{"compound": "orthorhombic Rb5O2F", "space_group": "Cmcm, #63", "method": "r2SCAN+rVV10", "occupation n_4p per Rb atom": 6.0, "VBM-referenced center of mass of the occupied Rb 4p partial DOS [eV]": -11.12, "occupation n_2p per O atom": 5.4, "VBM-referenced center of mass of the occupied O 2p partial DOS [eV]": -0.31, "occupation n_2p per F atom": 5.9, "VBM-referenced center of mass of the occupied F 2p partial DOS [eV]": -4.35}
{"compound": "orthorhombic Ba4AgTe3", "space_group": "Pmmm, #47", "method": "r2SCAN+rVV10", "occupation n_5p per Te atom": 5.4, "band center ε_5p − EF of occupied Te states [eV]": -3.11}
{"compound": "C15H11FO", "space_group": "Cc", "method": "r2SCAN+rVV10", "occupation n_2p per C atom": 2.8, "VBM-referenced center of mass of the occupied C 2p partial DOS [eV]": -4.61, "occupation n_1s per H atom": 0.7, "VBM-referenced center of mass of the occupied H 1s partial DOS [eV]": -5.62, "occupation n_2p per O atom": 4.6, "VBM-referenced center of mass of the occupied O 2p partial DOS [eV]": -2.65}
{"compound": "trigonal Mg6RhPd2", "space_group": "P-3m1, #164", "method": "r²SCAN", "occupation n_4d per Rh atom": 9.0, "band center ε_4d − EF of occupied Rh states [eV]": -2.05, "occupation n_4d per Pd atom": 9.7, "band center ε_4d − EF of occupied Pd states [eV]": -3.32}
{"compound": "monoclinic Ba2ZnBi6", "space_group": "C2/m, #12", "method": "r2SCAN+rVV10", "occupation n_5p per Ba atom": 6.0, "band center ε_5p − EF of occupied Ba states [eV]": -13.94, "occupation n_3d per Zn atom": 10, "band center ε_3d − EF of occupied Zn states [eV]": -7.55, "occupation n_6s per Bi atom": 1.9, "band center ε_6s − EF of occupied Bi states [eV]": -10.82}
{"compound": "trigonal BaNbV2O8", "space_group": "P-3m1, #164", "method": "r2SCAN+U", "occupation n_2p per O atom": 4.8, "band center ε_2p − EF of occupied O states [eV]": -5.18}
{"compound": "tetragonal K7O2BrCl2", "space_group": "I4/mmm, #139", "method": "r2SCAN+rVV10", "occupation n_3p per Cl atom": 5.8, "VBM-referenced center of mass of the occupied Cl 3p partial DOS [eV]": -4.36}
{"compound": "tetragonal MgZrSn", "space_group": "P4/nmm, #129", "method": "r²SCAN", "occupation n_4d per Zr atom": 3.3, "band center ε_4d − EF of occupied Zr states [eV]": -1.73, "occupation n_5s per Sn atom": 1.4, "band center ε_5s − EF of occupied Sn states [eV]": -8.11, "occupation n_5p per Sn atom": 3.4, "band center ε_5p − EF of occupied Sn states [eV]": -2.94}
{"compound": "Mg3Rh3CuGa2", "space_group": "P-62m", "method": "r²SCAN", "occupation n_4d per Rh atom": 8.6, "band center ε_4d − EF of occupied Rh states [eV]": -2.33, "occupation n_3d per Cu atom": 9.9, "band center ε_3d − EF of occupied Cu states [eV]": -3.33, "occupation n_4s per Ga atom": 1.2, "band center ε_4s − EF of occupied Ga states [eV]": -7.21}
{"compound": "luzonite-type InGa3As4", "method": "r2SCAN+rVV10", "occupation n_5s per In atom": 1.0, "VBM-referenced center of mass of the occupied In 5s partial DOS [eV]": -5.98, "occupation n_5p per In atom": 1.7, "occupation n_4s per Ga atom": 1.1, "VBM-referenced center of mass of the occupied Ga 4s partial DOS [eV]": -7.00, "occupation n_4p per Ga atom": 1.8}
{"compound": "tetragonal Pd7SnSi2", "space_group": "I4/mmm, #139", "method": "r²SCAN", "occupation n_3p per Si atom": 2.7, "band center ε_3p − EF of occupied Si states [eV]": -4.57}
{"compound": "monoclinic Ba2Ru2P2N", "space_group": "C2/m, #12", "method": "r²SCAN", "occupation n_2p per N atom": 4.1, "band center ε_2p − EF of occupied N states [eV]": -4.75}
{"compound": "monoclinic TbMoO4F", "space_group": "P2_1/c, #14", "method": "r²SCAN", "occupation n_2p per F atom": 5.6, "VBM-referenced center of mass of the occupied F 2p partial DOS [eV]": -2.34}
{"compound": "monoclinic Cr2TiTe4", "space_group": "Cm, #8", "method": "r²SCAN", "occupation n_3d per Cr atom": 4.9, "band center ε_3d − EF of occupied Cr states [eV]": -2.29, "occupation n_3d per Ti atom": 2.8, "band center ε_3d − EF of occupied Ti states [eV]": -2.06, "occupation n_5s per Te atom": 1.8, "band center ε_5s − EF of occupied Te states [eV]": -11.64}
{"compound": "hexagonal Ca3EuPt2Si6", "space_group": "P6/mmm, #191", "method": "r²SCAN", "occupation n_5d per Eu atom": 2.0, "band center ε_5d − EF of occupied Eu states [eV]": -3.27, "occupation n_4f per Eu atom": 6.7, "band center ε_4f − EF of occupied Eu states [eV]": -0.37, "occupation n_5d per Pt atom": 9.2, "band center ε_5d − EF of occupied Pt states [eV]": -3.57}
{"compound": "orthorhombic Nb3BAs", "space_group": "Cmcm, #63", "method": "r²SCAN", "occupation n_4d per Nb atom": 4.2, "band center ε_4d − EF of occupied Nb states [eV]": -2.93, "occupation n_2p per B atom": 2.4, "band center ε_2p − EF of occupied B states [eV]": -3.30, "occupation n_4s per As atom": 1.4, "band center ε_4s − EF of occupied As states [eV]": -12.66}
{"compound": "orthorhombic AgZnGa2", "space_group": "Pmna, #53", "method": "r²SCAN", "occupation n_4p per Ga atom": 2.4, "band center ε_4p − EF of occupied Ga states [eV]": -3.95}
{"compound": "monoclinic Ca2NiCoSi4O12", "space_group": "C2, #5", "method": "r2SCAN+U", "occupation n_2p per O atom": 5.2, "VBM-referenced center of mass of the occupied O 2p partial DOS [eV]": -3.75}
{"compound": "monoclinic TlSrCuCl4", "space_group": "P2_1/m, #11", "method": "r2SCAN+rVV10", "occupation n_6s per Tl atom": 2.0, "VBM-referenced center of mass of the occupied Tl 6s partial DOS [eV]": -4.60, "occupation n_6p per Tl atom": 0.7, "occupation n_3d per Cu atom": 9.8, "VBM-referenced center of mass of the occupied Cu 3d partial DOS [eV]": -0.68, "occupation n_3p per Cl atom": 5.6}
{"compound": "rhombohedral TiV3Se8", "space_group": "R-3m, #166", "method": "r2SCAN+rVV10", "occupation n_3d per Ti atom": 2.7, "band center ε_3d − EF of occupied Ti states [eV]": -2.72, "occupation n_3d per V atom": 3.8, "band center ε_3d − EF of occupied V states [eV]": -2.25, "occupation n_4p per Se atom": 4.4, "band center ε_4p − EF of occupied Se states [eV]": -2.96}
{"compound": "Na2MgSn2Se6", "space_group": "C2/m", "method": "r2SCAN+rVV10", "occupation n_5s per Sn atom": 1.2, "VBM-referenced center of mass of the occupied Sn 5s partial DOS [eV]": -7.37, "occupation n_5p per Sn atom": 2.1, "occupation n_4p per Se atom": 4.8, "VBM-referenced center of mass of the occupied Se 4p partial DOS [eV]": -1.75}
{"compound": "CsPaO3", "space_group": "Pm-3m", "method": "r²SCAN", "occupation n_2p per O atom": 4.7, "VBM-referenced center of mass of the occupied O 2p partial DOS [eV]": -1.69}
{"compound": "monoclinic Cs2Ga2O(BO3)2", "space_group": "P2_1/c, #14", "method": "r²SCAN", "occupation n_2p per B atom": 1.1, "VBM-referenced center of mass of the occupied B 2p partial DOS [eV]": -4.07, "occupation n_2p per O atom": 5.0, "VBM-referenced center of mass of the occupied O 2p partial DOS [eV]": -2.22}
{"compound": "TaRhPt", "space_group": "Imm2", "method": "r²SCAN", "occupation n_5d per Ta atom": 3.8, "band center ε_5d − EF of occupied Ta states [eV]": -3.01, "occupation n_4d per Rh atom": 8.3, "band center ε_4d − EF of occupied Rh states [eV]": -2.62, "occupation n_5d per Pt atom": 8.9, "band center ε_5d − EF of occupied Pt states [eV]": -3.86}
{"compound": "monoclinic Na2ScInO4", "space_group": "P2/m, #10", "method": "r²SCAN", "occupation n_2p per O atom": 5.1, "VBM-referenced center of mass of the occupied O 2p partial DOS [eV]": -1.47}
{"compound": "Rb3Y2NpTe6", "space_group": "C2/m", "method": "r2SCAN+rVV10", "occupation n_5s per Te atom": 1.7, "VBM-referenced center of mass of the occupied Te 5s partial DOS [eV]": -10.52, "occupation n_5p per Te atom": 4.8, "VBM-referenced center of mass of the occupied Te 5p partial DOS [eV]": -2.15}
{"compound": "Fr3Ce(PO4)2", "space_group": "P-3m1", "method": "r2SCAN+U", "occupation n_2p per O atom": 5.0, "VBM-referenced center of mass of the occupied O 2p partial DOS [eV]": -4.42}
{"compound": "orthorhombic Cs2RbHgCl5", "space_group": "Cmc2_1, #36", "method": "r2SCAN+rVV10", "occupation n_3p per Cl atom": 5.7, "VBM-referenced center of mass of the occupied Cl 3p partial DOS [eV]": -1.07}
{"compound": "Nb3SeI3Br4", "space_group": "P3m1", "method": "r2SCAN+rVV10", "occupation n_4p per Br atom": 5.2, "VBM-referenced center of mass of the occupied Br 4p partial DOS [eV]": -3.81}
{"compound": "monoclinic Y2Zr4Ga3C3", "space_group": "C2/c, #15", "method": "r²SCAN", "occupation n_2p per C atom": 3.3, "band center ε_2p − EF of occupied C states [eV]": -2.79}
{"compound": "cubic Ba3Au4In4", "space_group": "I-43m, #217", "method": "r²SCAN", "occupation n_5p per Ba atom": 6.0, "band center ε_5p − EF of occupied Ba states [eV]": -14.20, "occupation n_5d per Au atom": 9.7, "band center ε_5d − EF of occupied Au states [eV]": -4.67, "occupation n_5s per In atom": 1.5, "band center ε_5s − EF of occupied In states [eV]": -5.38}
{"compound": "orthorhombic Mg5Pd2", "space_group": "Ibam, #72", "method": "r²SCAN", "occupation n_4d per Pd atom": 9.7, "band center ε_4d − EF of occupied Pd states [eV]": -3.29}